Computed values

With HSE, we obtain for an interstitial O defect in the near-interface region of a HfO2/SiO2/Si0.75Ge0.25(001) stack with the Si0.75Ge0.25 strained to match Si (0.9 Å into amorphous SiO2 from interface 1, the upper Si0.75Ge0.25(001) face against SiO2, bonded to 2 Si at charge 0 and to 2 Si at charge -2) (remark: one site in one model; a metastable level; its rebonding leaves an atom further out short of a bond; the defect moves or rebonds away from this site; not converged with the cell's size; this method missed its lab check) a vertical level above valence band of Si0.75Ge0.25 (charge 0 to -1) of 0.72 eV, a relaxation energy after the vertical transition (charge 0 to -1) of 0.16 eV, a vertical level above valence band of Si0.75Ge0.25 (charge -1 to 0) of 0.41 eV, a relaxation energy after the vertical transition (charge -1 to 0) of 0.14 eV and a mass-weighted displacement ΔQ between the charge states (0/-1) of 1.8 amu^½ Å.